Simulation summary

clean silicon (100) with p(2×2) buckled dimers versus amorphous HfO2 with OH groups at a density of 6.7 nm⁻², initial uptake of SiH3Cl with no inhibitor, under 10 Pa of precursor; transition-state theory on HSE06-D3(BJ)//r2SCAN+rVV10 (no better than guessing on published processes) (remark: r2SCAN+rVV10 missed its lab check on sticking probabilities; first steps on ideal surfaces, not a film's selectivity; one patch of a glass that a learned potential made; the limits are for a further step that takes 1 s or no time; this approach missed its lab check on selectivity; uptake on HfO2 may be too low); lower bound of the common logarithm of the bare Si to HfO2 uptake-rate ratio at T = 400 °C: -0.3; lower bound of the common logarithm of the bare Si to HfO2 uptake-rate ratio at T = 500 °C: -0.3; lower bound of the common logarithm of the bare Si to HfO2 uptake-rate ratio at T = 600 °C: -0.8; log10 uptake rate ratio (bare Si/HfO2, 400 °C, upper bound): 4.6; log10 uptake rate ratio (bare Si/HfO2, 500 °C, upper bound): 4.7; log10 uptake rate ratio (bare Si/HfO2, 600 °C, upper bound): 3.7